We ran PET-OMat-S (machine-learned potential) on BaSn2Te3 in P-3m1 (-1.2% uniaxial strain along [0001]) and found that its mean atomic volume is 37 Å^3/atom. When Ba2CaSeO6 in Fm-3m is calculated with DFT-LDA, the mean atomic volume is 13 Å^3/atom.